{"compound": "monoclinic zirconium oxide", "system": "Vac_Zr center, -3 charge state, S = 1/2, symmetry close to C1", "method": "r²SCAN on HSE06 geometries", "remark": "this charge is never the stable one", "N↑ − N↓ summed over all O atoms [electrons]": 1.02, "N↑ − N↓ summed over all Zr atoms [electrons]": -0.03}
{"compound": "tetragonal SrTiO3", "space_group": "I4/mcm", "system": "vacancy of Ti, charge -1, spin 1/2, about C1 symmetry", "method": "HSE06 hybrid DFT", "remark": "this charge is never the stable one; the state is in doubt; some of the distortion may be the host's own", "N↑ − N↓ summed over all O atoms [electrons]": 1.00, "N↑ − N↓ summed over all Sr atoms [electrons]": 0.00, "N↑ − N↓ summed over all Ti atoms [electrons]": 0.00}
{"compound": "alpha-quartz silicon(IV) oxide", "space_group": "P3_221", "system": "Pt_Si center, spin-1 center in the 0 charge state, symmetry close to C2", "method": "HSE06 hybrid DFT", "N↑ − N↓ summed over all O atoms [electrons]": 0.96, "N↑ − N↓ summed over all Pt atoms [electrons]": 1.03, "N↑ − N↓ summed over all Si atoms [electrons]": 0.01}
{"compound": "rutile tin(IV) oxide", "space_group": "P4_2/mnm", "system": "Si_Sn center, q = +1, S = 1/2, approximately C_2v symmetry", "method": "PBEsol on HSE06 geometries", "N↑ − N↓ summed over all O atoms [electrons]": 1.03, "N↑ − N↓ summed over all Si atoms [electrons]": -0.01, "N↑ − N↓ summed over all Sn atoms [electrons]": -0.03}
{"compound": "wurtzite ZnO", "space_group": "P63mc", "system": "Si on Zn's site next to a vacancy of Zn, charge +2, spin 1, about Cs symmetry", "method": "DD-PBE0 on HSE06 geometries", "N↑ − N↓ summed over all O atoms [electrons]": 1.95, "N↑ − N↓ summed over all Si atoms [electrons]": 0.00, "N↑ − N↓ summed over all Zn atoms [electrons]": 0.05}